Relaxed structures from a DFT study of SiMe3Cl adsorbed on TiN(111), with a full layer of F in the places of the next N

They can include metastable forms and reference structures, such as a clean host or a free molecule. Learned potentials proposed many of the starting structures, and made any amorphous part.

A slab (C3ClF12H9N36O12SiTi48), relaxed in r2SCAN+rVV10 with the first 48 atoms held:
122
Lattice="10.3475 0 0 -5.1737 8.9612 0 0 0 30" pbc="T T F"
O 1.725 0 5
O 6.898 0 5
O -0.862 1.494 5
O 4.311 1.494 5
O 1.725 2.987 5
O 6.898 2.987 5
O -0.862 4.481 5
O 4.311 4.481 5
O -3.449 5.974 5
O 1.725 5.974 5
O -0.862 7.468 5
O 4.311 7.468 5
Ti 3.449 0 5.95
Ti 8.623 0 5.95
Ti 0.862 1.494 5.95
Ti 6.036 1.494 5.95
Ti -1.725 2.987 5.95
Ti 3.449 2.987 5.95
Ti 0.862 4.481 5.95
Ti 6.036 4.481 5.95
Ti -1.725 5.974 5.95
Ti 3.449 5.974 5.95
Ti -4.311 7.468 5.95
Ti 0.862 7.468 5.95
N 0 0 7.17
N 5.174 0 7.17
N 2.587 1.494 7.17
N 7.761 1.494 7.17
N 0 2.987 7.17
N 5.174 2.987 7.17
N -2.587 4.481 7.17
N 2.587 4.481 7.17
N 0 5.974 7.17
N 5.174 5.974 7.17
N -2.587 7.468 7.17
N 2.587 7.468 7.17
Ti 1.725 0 8.389
Ti 6.898 0 8.389
Ti -0.862 1.494 8.389
Ti 4.311 1.494 8.389
Ti 1.725 2.987 8.389
Ti 6.898 2.987 8.389
Ti -0.862 4.481 8.389
Ti 4.311 4.481 8.389
Ti -3.449 5.974 8.389
Ti 1.725 5.974 8.389
Ti -0.862 7.468 8.389
Ti 4.311 7.468 8.389
N 3.447 0.006 9.625
N 8.623 0.001 9.617
N 0.869 1.495 9.625
N 6.038 1.498 9.635
N -1.726 2.993 9.625
N 3.449 2.987 9.618
N 0.865 4.485 9.635
N 6.042 4.481 9.625
N -1.724 5.975 9.617
N 3.447 5.98 9.625
N -4.309 7.473 9.635
N 0.868 7.469 9.625
Ti 10.334 0.014 10.873
Ti 2.595 1.508 10.873
Ti 7.78 1.488 10.872
Ti -0.008 2.974 10.868
Ti 5.16 3.001 10.872
Ti -2.578 4.495 10.873
Ti 2.605 4.476 10.872
Ti -0.014 5.988 10.872
Ti 5.166 5.961 10.865
Ti -2.568 7.463 10.873
Ti 2.595 7.483 10.873
Ti -0.007 8.948 10.868
N 9.485 1.491 12.032
N 4.311 4.479 12.028
N -0.864 7.467 12.032
N 1.731 0.01 12.116
N 4.3 1.5 12.095
N 1.735 2.981 12.096
N 6.904 2.997 12.115
N -0.872 4.484 12.094
N -3.437 5.967 12.094
N 1.731 5.984 12.115
N 4.299 7.474 12.094
N 1.733 8.954 12.094
Ti 8.648 0.052 13.175
Ti 0.8 1.519 13.185
Ti 6.024 1.473 13.173
Ti -1.671 2.943 13.181
Ti 3.479 3.038 13.177
Ti 0.85 4.46 13.173
Ti 5.972 4.506 13.178
Ti 3.503 5.932 13.178
Ti -1.692 6.021 13.175
Ti 6.024 7.446 13.168
Ti 0.797 7.492 13.181
Ti -1.671 8.92 13.185
F 2.596 1.509 14.343
F 7.742 1.504 14.437
F 5.194 2.98 14.435
F -2.585 4.486 14.355
F 2.57 4.495 14.435
F 0.019 5.963 14.437
F -2.605 7.467 14.427
F 2.59 7.472 14.354
F -5.165 8.945 14.427
F 5.189 0.021 14.482
F 0.011 3.011 14.482
F 5.186 5.995 14.487
H -3.404 5.953 16.442
H 4.276 7.503 16.433
Cl 1.894 0.275 17.217
C -3.347 6.067 17.524
C 4.341 7.618 17.515
H -2.293 6.096 17.806
H 3.849 8.555 17.785
H 6.552 5.178 17.978
H 3.783 6.796 17.972
Si -4.238 7.599 18.085
C -4.117 7.817 19.928
H -4.599 8.742 20.247
H -3.075 7.851 20.252
H 5.743 6.985 20.444

A slab (C3ClF12H9N36O12SiTi48), relaxed in r2SCAN+rVV10 with the first 48 atoms held:
122
Lattice="10.3475 0 0 -5.1737 8.9612 0 0 0 30" pbc="T T F"
O 1.725 0 5
O 6.898 0 5
O -0.862 1.494 5
O 4.311 1.494 5
O 1.725 2.987 5
O 6.898 2.987 5
O -0.862 4.481 5
O 4.311 4.481 5
O -3.449 5.974 5
O 1.725 5.974 5
O -0.862 7.468 5
O 4.311 7.468 5
Ti 3.449 0 5.95
Ti 8.623 0 5.95
Ti 0.862 1.494 5.95
Ti 6.036 1.494 5.95
Ti -1.725 2.987 5.95
Ti 3.449 2.987 5.95
Ti 0.862 4.481 5.95
Ti 6.036 4.481 5.95
Ti -1.725 5.974 5.95
Ti 3.449 5.974 5.95
Ti -4.311 7.468 5.95
Ti 0.862 7.468 5.95
N 0 0 7.17
N 5.174 0 7.17
N 2.587 1.494 7.17
N 7.761 1.494 7.17
N 0 2.987 7.17
N 5.174 2.987 7.17
N -2.587 4.481 7.17
N 2.587 4.481 7.17
N 0 5.974 7.17
N 5.174 5.974 7.17
N -2.587 7.468 7.17
N 2.587 7.468 7.17
Ti 1.725 0 8.389
Ti 6.898 0 8.389
Ti -0.862 1.494 8.389
Ti 4.311 1.494 8.389
Ti 1.725 2.987 8.389
Ti 6.898 2.987 8.389
Ti -0.862 4.481 8.389
Ti 4.311 4.481 8.389
Ti -3.449 5.974 8.389
Ti 1.725 5.974 8.389
Ti -0.862 7.468 8.389
Ti 4.311 7.468 8.389
N 3.455 0.002 9.626
N 8.626 0.004 9.635
N 0.861 1.499 9.625
N 6.036 1.494 9.617
N -1.718 2.988 9.625
N 3.452 2.991 9.635
N 0.863 4.481 9.617
N 6.034 4.487 9.624
N -1.722 5.979 9.635
N 3.456 5.976 9.625
N -4.311 7.469 9.618
N 0.86 7.473 9.625
Ti 5.183 0.014 10.873
Ti 2.579 1.481 10.87
Ti 7.746 1.506 10.872
Ti 0.01 3.001 10.872
Ti 5.193 2.983 10.871
Ti 2.574 4.494 10.872
Ti 7.753 4.468 10.867
Ti 0.019 5.969 10.872
Ti 5.184 5.988 10.874
Ti -2.601 7.481 10.873
Ti 2.578 7.455 10.867
Ti -5.155 8.956 10.874
N 6.897 2.985 12.03
N 1.723 5.972 12.031
N -3.451 8.96 12.031
N 6.885 0.006 12.092
N -0.856 1.502 12.114
N 4.321 1.487 12.098
N 1.714 2.991 12.094
N -0.85 4.473 12.095
N 4.319 4.492 12.113
N 6.886 5.981 12.094
N -0.856 7.477 12.115
N 4.324 7.462 12.098
Ti 3.383 0.023 13.184
Ti 0.917 1.45 13.184
Ti 6.067 1.542 13.177
Ti 3.437 2.971 13.17
Ti 8.561 3.009 13.179
Ti 6.09 4.438 13.179
Ti 0.896 4.526 13.176
Ti -1.738 5.952 13.166
Ti 3.385 5.999 13.181
Ti 0.918 7.427 13.179
Ti -4.278 7.519 13.182
Ti 3.431 8.941 13.171
F 5.177 0.004 14.355
F 10.316 0.011 14.421
F 7.779 1.485 14.437
F 0.003 2.993 14.353
F 5.159 2.999 14.433
F 2.607 4.474 14.438
F -0.018 5.981 14.432
F 5.178 5.978 14.355
F -2.559 7.445 14.439
F 2.608 1.526 14.47
F -2.57 4.499 14.482
F 2.597 7.486 14.483
H -0.787 7.411 16.417
H 6.878 5.843 16.456
Cl 1.6 0.131 17.267
C 6.866 5.926 17.543
C -0.831 7.497 17.503
H -0.338 8.429 17.788
H 5.824 5.936 17.869
H -0.261 6.667 17.928
H 7.343 5.031 17.952
Si -2.588 7.456 18.104
C -2.676 7.655 19.951
H -3.712 7.681 20.295
H -2.191 8.579 20.27
H -2.176 6.821 20.449

A slab (C3ClF12H9N36O12SiTi48), relaxed in r2SCAN+rVV10 with the first 48 atoms held:
122
Lattice="10.3475 0 0 -5.1737 8.9612 0 0 0 30" pbc="T T F"
O 1.725 0 5
O 6.898 0 5
O -0.862 1.494 5
O 4.311 1.494 5
O 1.725 2.987 5
O 6.898 2.987 5
O -0.862 4.481 5
O 4.311 4.481 5
O -3.449 5.974 5
O 1.725 5.974 5
O -0.862 7.468 5
O 4.311 7.468 5
Ti 3.449 0 5.95
Ti 8.623 0 5.95
Ti 0.862 1.494 5.95
Ti 6.036 1.494 5.95
Ti -1.725 2.987 5.95
Ti 3.449 2.987 5.95
Ti 0.862 4.481 5.95
Ti 6.036 4.481 5.95
Ti -1.725 5.974 5.95
Ti 3.449 5.974 5.95
Ti -4.311 7.468 5.95
Ti 0.862 7.468 5.95
N 0 0 7.17
N 5.174 0 7.17
N 2.587 1.494 7.17
N 7.761 1.494 7.17
N 0 2.987 7.17
N 5.174 2.987 7.17
N -2.587 4.481 7.17
N 2.587 4.481 7.17
N 0 5.974 7.17
N 5.174 5.974 7.17
N -2.587 7.468 7.17
N 2.587 7.468 7.17
Ti 1.725 0 8.389
Ti 6.898 0 8.389
Ti -0.862 1.494 8.389
Ti 4.311 1.494 8.389
Ti 1.725 2.987 8.389
Ti 6.898 2.987 8.389
Ti -0.862 4.481 8.389
Ti 4.311 4.481 8.389
Ti -3.449 5.974 8.389
Ti 1.725 5.974 8.389
Ti -0.862 7.468 8.389
Ti 4.311 7.468 8.389
N 3.454 0.001 9.625
N 8.626 0.005 9.635
N 0.86 1.499 9.625
N 6.036 1.494 9.617
N -1.719 2.988 9.625
N 3.451 2.991 9.635
N 0.863 4.481 9.617
N 6.034 4.487 9.626
N -1.723 5.979 9.635
N 3.455 5.975 9.625
N -4.311 7.468 9.618
N 0.86 7.474 9.625
Ti 5.181 0.016 10.872
Ti 2.579 1.48 10.868
Ti 7.746 1.508 10.871
Ti 0.007 3.002 10.873
Ti 5.192 2.982 10.872
Ti 2.573 4.494 10.871
Ti 7.754 4.467 10.868
Ti 0.018 5.968 10.87
Ti 5.182 5.99 10.873
Ti -2.601 7.481 10.875
Ti 2.579 7.455 10.867
Ti -5.155 8.955 10.873
N 6.897 2.985 12.032
N 1.722 5.971 12.03
N -3.451 8.957 12.035
N 6.886 0.007 12.094
N -0.857 1.504 12.114
N 4.322 1.487 12.092
N 1.714 2.993 12.096
N -0.852 4.473 12.092
N 4.317 4.491 12.114
N 6.887 5.982 12.099
N -0.857 7.478 12.114
N 4.324 7.461 12.093
Ti 3.387 0.029 13.181
Ti 0.916 1.452 13.182
Ti 6.062 1.544 13.177
Ti 3.438 2.963 13.171
Ti 8.56 3.013 13.18
Ti 6.089 4.439 13.182
Ti 0.887 4.531 13.176
Ti -1.733 5.949 13.172
Ti 3.387 6.001 13.175
Ti 0.913 7.426 13.178
Ti -4.286 7.519 13.188
Ti 3.437 8.939 13.166
F 5.166 5.971 14.35
F 5.179 0.006 14.355
F 10.315 0.024 14.431
F 7.777 1.482 14.433
F 0.002 2.993 14.356
F 5.155 2.999 14.437
F 2.603 4.472 14.431
F -0.014 5.986 14.437
F -2.549 7.457 14.419
F 2.599 1.518 14.483
F -2.574 4.5 14.481
F 2.598 7.489 14.485
H 8.551 0.041 16.531
H 3.366 5.926 16.461
Cl -4.054 7.448 17.189
C 3.538 5.895 17.537
C 8.705 0.011 17.61
H 4.114 4.994 17.759
H 9.268 0.902 17.893
H 2.564 5.806 18.027
H 7.724 0.061 18.09
Si 4.424 7.423 18.114
C 4.731 7.377 19.948
H 5.296 6.487 20.229
H 5.296 8.252 20.274
H 3.784 7.363 20.494

A slab (C3ClF12H9N36O12SiTi48), relaxed in r2SCAN+rVV10 with the first 48 atoms held:
122
Lattice="10.3475 0 0 -5.1737 8.9612 0 0 0 30" pbc="T T F"
O 1.725 0 5
O 6.898 0 5
O -0.862 1.494 5
O 4.311 1.494 5
O 1.725 2.987 5
O 6.898 2.987 5
O -0.862 4.481 5
O 4.311 4.481 5
O -3.449 5.974 5
O 1.725 5.974 5
O -0.862 7.468 5
O 4.311 7.468 5
Ti 3.449 0 5.95
Ti 8.623 0 5.95
Ti 0.862 1.494 5.95
Ti 6.036 1.494 5.95
Ti -1.725 2.987 5.95
Ti 3.449 2.987 5.95
Ti 0.862 4.481 5.95
Ti 6.036 4.481 5.95
Ti -1.725 5.974 5.95
Ti 3.449 5.974 5.95
Ti -4.311 7.468 5.95
Ti 0.862 7.468 5.95
N 0 0 7.17
N 5.174 0 7.17
N 2.587 1.494 7.17
N 7.761 1.494 7.17
N 0 2.987 7.17
N 5.174 2.987 7.17
N -2.587 4.481 7.17
N 2.587 4.481 7.17
N 0 5.974 7.17
N 5.174 5.974 7.17
N -2.587 7.468 7.17
N 2.587 7.468 7.17
Ti 1.725 0 8.389
Ti 6.898 0 8.389
Ti -0.862 1.494 8.389
Ti 4.311 1.494 8.389
Ti 1.725 2.987 8.389
Ti 6.898 2.987 8.389
Ti -0.862 4.481 8.389
Ti 4.311 4.481 8.389
Ti -3.449 5.974 8.389
Ti 1.725 5.974 8.389
Ti -0.862 7.468 8.389
Ti 4.311 7.468 8.389
N 3.456 0.001 9.625
N 8.625 0.005 9.635
N 0.86 1.499 9.625
N 6.037 1.494 9.618
N -1.719 2.988 9.625
N 3.452 2.992 9.635
N 0.862 4.481 9.617
N 6.034 4.486 9.625
N -1.722 5.979 9.635
N 3.455 5.975 9.624
N -4.311 7.468 9.617
N 0.86 7.474 9.626
Ti 5.182 0.016 10.874
Ti 2.58 1.48 10.868
Ti 7.747 1.507 10.874
Ti 0.008 3.002 10.872
Ti 5.193 2.981 10.872
Ti 2.573 4.495 10.871
Ti 7.754 4.467 10.868
Ti 0.018 5.969 10.872
Ti 5.182 5.99 10.872
Ti -2.601 7.482 10.871
Ti 2.58 7.454 10.867
Ti -5.155 8.955 10.871
N 6.897 2.982 12.033
N 1.723 5.972 12.03
N -3.45 8.96 12.03
N 6.887 0.008 12.099
N -0.857 1.504 12.114
N 4.323 1.486 12.096
N 1.713 2.993 12.095
N -0.851 4.474 12.094
N 4.317 4.491 12.113
N 6.888 5.981 12.095
N -0.856 7.478 12.114
N 4.323 7.46 12.093
Ti 3.386 0.025 13.181
Ti 0.914 1.451 13.18
Ti 6.062 1.546 13.189
Ti 3.438 2.966 13.167
Ti 8.56 3.015 13.181
Ti 6.091 4.438 13.177
Ti 0.889 4.531 13.177
Ti -1.735 5.952 13.171
Ti 3.385 6.001 13.178
Ti 0.917 7.425 13.181
Ti -4.283 7.52 13.177
Ti 3.44 8.937 13.172
F -0.003 8.956 14.345
F 10.331 0.011 14.437
F 7.796 1.482 14.421
F 0.005 2.994 14.354
F 5.142 3.018 14.436
F 2.607 4.472 14.435
F -0.018 5.984 14.436
F 5.175 5.98 14.354
F -2.57 7.456 14.434
F 2.598 1.517 14.481
F -2.575 4.505 14.483
F 2.6 7.487 14.482
H 3.251 3.101 16.536
H 5.848 4.728 16.456
Cl 6.099 1.405 17.185
C 5.996 4.575 17.526
C 3.366 2.982 17.614
H 7.07 4.542 17.716
H 2.898 2.038 17.9
H 5.585 5.445 18.045
Si 5.157 3.022 18.107
H 2.818 3.795 18.099
C 5.365 2.787 19.94
H 6.421 2.769 20.215
H 4.914 1.85 20.27
H 4.887 3.604 20.487

A slab (C3ClF12H9N36O12SiTi48), relaxed in r2SCAN+rVV10 with the first 48 atoms held:
122
Lattice="10.3475 0 0 -5.1737 8.9612 0 0 0 30" pbc="T T F"
O 1.725 0 5
O 6.898 0 5
O -0.862 1.494 5
O 4.311 1.494 5
O 1.725 2.987 5
O 6.898 2.987 5
O -0.862 4.481 5
O 4.311 4.481 5
O -3.449 5.974 5
O 1.725 5.974 5
O -0.862 7.468 5
O 4.311 7.468 5
Ti 3.449 0 5.95
Ti 8.623 0 5.95
Ti 0.862 1.494 5.95
Ti 6.036 1.494 5.95
Ti -1.725 2.987 5.95
Ti 3.449 2.987 5.95
Ti 0.862 4.481 5.95
Ti 6.036 4.481 5.95
Ti -1.725 5.974 5.95
Ti 3.449 5.974 5.95
Ti -4.311 7.468 5.95
Ti 0.862 7.468 5.95
N 0 0 7.17
N 5.174 0 7.17
N 2.587 1.494 7.17
N 7.761 1.494 7.17
N 0 2.987 7.17
N 5.174 2.987 7.17
N -2.587 4.481 7.17
N 2.587 4.481 7.17
N 0 5.974 7.17
N 5.174 5.974 7.17
N -2.587 7.468 7.17
N 2.587 7.468 7.17
Ti 1.725 0 8.389
Ti 6.898 0 8.389
Ti -0.862 1.494 8.389
Ti 4.311 1.494 8.389
Ti 1.725 2.987 8.389
Ti 6.898 2.987 8.389
Ti -0.862 4.481 8.389
Ti 4.311 4.481 8.389
Ti -3.449 5.974 8.389
Ti 1.725 5.974 8.389
Ti -0.862 7.468 8.389
Ti 4.311 7.468 8.389
N 3.452 0.004 9.637
N 8.629 0.001 9.624
N 0.868 1.485 9.616
N 6.034 1.497 9.626
N -1.722 2.991 9.632
N 3.453 2.987 9.625
N 0.86 4.488 9.624
N 6.043 4.492 9.616
N -1.717 5.973 9.626
N 3.451 5.98 9.632
N 0.852 7.469 9.617
N 6.032 7.473 9.626
Ti 0.027 2.972 10.84
Ti 5.188 3.012 10.841
Ti -2.598 7.45 10.835
Ti 2.56 7.484 10.844
Ti 0.007 0.012 10.887
Ti 2.577 1.505 10.884
Ti 7.754 1.482 10.876
Ti 2.581 4.47 10.875
Ti 7.752 4.489 10.883
Ti 0.009 5.987 10.889
Ti 5.186 5.971 10.883
Ti 0.015 8.958 10.888
N 1.726 2.979 12.03
N -3.446 5.979 12.047
N 1.717 8.956 12.037
N 1.717 0.007 12.097
N -0.855 1.486 12.078
N 4.311 1.494 12.115
N 6.891 2.997 12.084
N -0.865 4.497 12.111
N 4.324 4.477 12.084
N 1.713 5.979 12.082
N -0.851 7.466 12.101
N 4.328 7.474 12.112
Ti 8.56 0.012 13.171
Ti 6.087 1.472 13.166
Ti 0.865 1.555 13.174
Ti 3.405 3.017 13.163
Ti 8.629 2.96 13.162
Ti 0.903 4.429 13.165
Ti 6.055 4.511 13.172
Ti -1.794 6.046 13.235
Ti 3.425 5.965 13.158
Ti -4.213 7.444 13.236
Ti 0.915 7.502 13.194
Ti -1.765 8.893 13.227
F 0.037 5.934 14.342
F 10.31 0.032 14.354
F 5.189 0.055 14.395
F 2.595 1.539 14.412
F -0.017 3.003 14.445
F 5.174 2.992 14.364
F 7.778 4.423 14.413
F 5.117 5.957 14.413
F 2.638 7.457 14.436
F 7.775 1.51 14.462
F 2.592 4.498 14.466
Cl -2.577 7.477 15.09
H 0.873 4.345 16.529
H 3.459 5.846 16.561
F 0.783 7.479 16.56
C 0.524 4.832 17.441
H -0.561 4.941 17.369
H 3.642 7.365 17.443
C 3.191 6.371 17.48
Si 1.349 6.477 17.692
H 0.737 4.158 18.275
H 3.646 5.829 18.314
C 0.891 7.231 19.328
H -0.192 7.337 19.421
H 1.336 8.222 19.44
H 1.238 6.613 20.159

A slab (C3ClF12H9N36O12SiTi48), relaxed in r2SCAN+rVV10 with the first 48 atoms held:
122
Lattice="10.3475 0 0 -5.1737 8.9612 0 0 0 30" pbc="T T F"
O 1.725 0 5
O 6.898 0 5
O -0.862 1.494 5
O 4.311 1.494 5
O 1.725 2.987 5
O 6.898 2.987 5
O -0.862 4.481 5
O 4.311 4.481 5
O -3.449 5.974 5
O 1.725 5.974 5
O -0.862 7.468 5
O 4.311 7.468 5
Ti 3.449 0 5.95
Ti 8.623 0 5.95
Ti 0.862 1.494 5.95
Ti 6.036 1.494 5.95
Ti -1.725 2.987 5.95
Ti 3.449 2.987 5.95
Ti 0.862 4.481 5.95
Ti 6.036 4.481 5.95
Ti -1.725 5.974 5.95
Ti 3.449 5.974 5.95
Ti -4.311 7.468 5.95
Ti 0.862 7.468 5.95
N 0 0 7.17
N 5.174 0 7.17
N 2.587 1.494 7.17
N 7.761 1.494 7.17
N 0 2.987 7.17
N 5.174 2.987 7.17
N -2.587 4.481 7.17
N 2.587 4.481 7.17
N 0 5.974 7.17
N 5.174 5.974 7.17
N -2.587 7.468 7.17
N 2.587 7.468 7.17
Ti 1.725 0 8.389
Ti 6.898 0 8.389
Ti -0.862 1.494 8.389
Ti 4.311 1.494 8.389
Ti 1.725 2.987 8.389
Ti 6.898 2.987 8.389
Ti -0.862 4.481 8.389
Ti 4.311 4.481 8.389
Ti -3.449 5.974 8.389
Ti 1.725 5.974 8.389
Ti -0.862 7.468 8.389
Ti 4.311 7.468 8.389
N 3.447 0.006 9.624
N 8.629 0.011 9.616
N 0.869 1.492 9.626
N 6.038 1.498 9.632
N -1.729 2.993 9.626
N 3.439 2.988 9.616
N 0.864 4.485 9.637
N 6.043 4.483 9.624
N -1.718 5.966 9.617
N 3.447 5.978 9.625
N -4.308 7.472 9.632
N 0.866 7.468 9.626
Ti -0.01 2.969 10.835
Ti 5.147 3.003 10.84
Ti -2.559 7.453 10.844
Ti 2.601 7.492 10.841
Ti 10.338 0.009 10.883
Ti 2.594 1.506 10.887
Ti 7.772 1.491 10.883
Ti -2.58 4.495 10.889
Ti 2.601 4.478 10.884
Ti -0.01 5.985 10.888
Ti 5.168 5.964 10.875
Ti -0.007 8.95 10.876
N -0.859 1.499 12.047
N 4.304 4.478 12.03
N -0.863 7.459 12.037
N 1.722 0.017 12.113
N 4.301 1.496 12.078
N 1.735 2.984 12.097
N 6.914 2.993 12.111
N -0.87 4.49 12.101
N -3.439 5.967 12.082
N 1.725 5.974 12.115
N 4.302 7.477 12.084
N 1.737 8.96 12.084
Ti 8.64 0.031 13.172
Ti 6.009 1.485 13.162
Ti 0.792 1.567 13.236
Ti -1.627 2.963 13.235
Ti 3.501 3.02 13.174
Ti 0.823 4.411 13.227
Ti 5.971 4.49 13.165
Ti -1.72 6.037 13.194
Ti 3.498 5.951 13.164
Ti 6.04 7.442 13.159
Ti 0.819 7.502 13.165
Ti -1.682 8.913 13.171
F 7.708 4.493 14.341
F 2.633 1.477 14.354
F 7.702 1.48 14.413
F 5.196 2.98 14.445
F 2.622 4.511 14.412
F 0.041 6.015 14.394
F -2.622 7.506 14.437
F 2.592 7.47 14.364
F 5.188 8.903 14.414
F 5.181 0.021 14.462
F 5.187 5.987 14.467
Cl 0.003 3 15.09
H 5.929 4.412 16.534
F -1.653 5.906 16.558
H 5.953 7.404 16.591
H 7.182 3.458 17.33
C 6.542 4.338 17.433
C -3.813 7.416 17.515
H -3.18 8.306 17.502
Si -2.795 5.873 17.699
H 5.869 4.164 18.277
H 5.831 7.518 18.346
C -1.901 5.832 19.327
H -1.266 4.946 19.402
H -1.264 6.711 19.447
H -2.602 5.811 20.163

A slab (C3ClF12H9N36O12SiTi48), relaxed in r2SCAN+rVV10 with the first 48 atoms held:
122
Lattice="10.3475 0 0 -5.1737 8.9612 0 0 0 30" pbc="T T F"
O 1.725 0 5
O 6.898 0 5
O -0.862 1.494 5
O 4.311 1.494 5
O 1.725 2.987 5
O 6.898 2.987 5
O -0.862 4.481 5
O 4.311 4.481 5
O -3.449 5.974 5
O 1.725 5.974 5
O -0.862 7.468 5
O 4.311 7.468 5
Ti 3.449 0 5.95
Ti 8.623 0 5.95
Ti 0.862 1.494 5.95
Ti 6.036 1.494 5.95
Ti -1.725 2.987 5.95
Ti 3.449 2.987 5.95
Ti 0.862 4.481 5.95
Ti 6.036 4.481 5.95
Ti -1.725 5.974 5.95
Ti 3.449 5.974 5.95
Ti -4.311 7.468 5.95
Ti 0.862 7.468 5.95
N 0 0 7.17
N 5.174 0 7.17
N 2.587 1.494 7.17
N 7.761 1.494 7.17
N 0 2.987 7.17
N 5.174 2.987 7.17
N -2.587 4.481 7.17
N 2.587 4.481 7.17
N 0 5.974 7.17
N 5.174 5.974 7.17
N -2.587 7.468 7.17
N 2.587 7.468 7.17
Ti 1.725 0 8.389
Ti 6.898 0 8.389
Ti -0.862 1.494 8.389
Ti 4.311 1.494 8.389
Ti 1.725 2.987 8.389
Ti 6.898 2.987 8.389
Ti -0.862 4.481 8.389
Ti 4.311 4.481 8.389
Ti -3.449 5.974 8.389
Ti 1.725 5.974 8.389
Ti -0.862 7.468 8.389
Ti 4.311 7.468 8.389
N 3.447 0.007 9.623
N 8.629 0.011 9.617
N 0.869 1.492 9.626
N 6.038 1.499 9.632
N 3.439 2.988 9.616
N 8.618 2.992 9.626
N 0.864 4.484 9.637
N 6.043 4.483 9.624
N -1.718 5.966 9.617
N 3.448 5.978 9.625
N -4.308 7.472 9.632
N 0.866 7.468 9.625
Ti -0.01 2.968 10.834
Ti 5.148 3.004 10.84
Ti -2.56 7.454 10.839
Ti 2.601 7.491 10.838
Ti 10.339 0.008 10.883
Ti 2.594 1.506 10.888
Ti 7.773 1.491 10.885
Ti -2.581 4.493 10.888
Ti 2.602 4.478 10.886
Ti -0.009 5.986 10.886
Ti 5.167 5.964 10.877
Ti -0.006 8.951 10.875
N 4.307 4.476 12.034
N -0.862 7.462 12.03
N 1.721 0.018 12.114
N -0.861 1.5 12.05
N 4.3 1.496 12.078
N 1.732 2.985 12.097
N 6.915 2.993 12.114
N -0.87 4.489 12.098
N -3.442 5.967 12.078
N 1.723 5.972 12.117
N 4.305 7.473 12.083
N 1.736 8.958 12.083
Ti 8.642 0.024 13.168
Ti 6.008 1.486 13.16
Ti 0.791 1.567 13.237
Ti -1.628 2.966 13.241
Ti 3.5 3.019 13.174
Ti 0.82 4.409 13.229
Ti 5.975 4.489 13.174
Ti -1.724 6.04 13.176
Ti 3.497 5.951 13.165
Ti 6.044 7.44 13.165
Ti 0.819 7.497 13.162
Ti -1.685 8.91 13.168
F 7.729 4.524 14.338
F 2.633 1.473 14.356
F 7.709 1.463 14.396
F 5.187 2.976 14.437
F 2.619 4.51 14.413
F 0.012 6.018 14.411
F -2.605 7.49 14.449
F 2.586 7.468 14.366
F 5.188 8.904 14.413
F 5.179 0.017 14.466
F 5.183 5.989 14.46
Cl 0.004 2.997 15.092
H 1.65 8.864 16.474
H 4.308 1.515 16.56
F 7.028 3.042 16.641
H 8.297 0.426 17.295
C 7.212 0.345 17.393
C 4.593 1.958 17.516
H 4.168 2.964 17.56
Si 6.439 2.002 17.725
H 1.827 8.608 18.208
H 4.128 1.366 18.308
C 6.917 2.661 19.395
H 8.002 2.736 19.494
H 6.497 3.657 19.556
H 6.553 2.013 20.196
